Compound	Symmetry	System	Functional	Remark	Result
CrPAs (100) surface	C2/m	14.6 Å slab	r²SCAN	doubtful	calculated energy gap 0.00 eV
WGe	P213	(001) surface, 10.0 Å film	GGA-PBE	-	mean distance to the closest neighbouring atom 2.542 angstrom; distance between the top and bottom atomic planes of the slab 9.153 angstrom; shortest interatomic distance 2.519 angstrom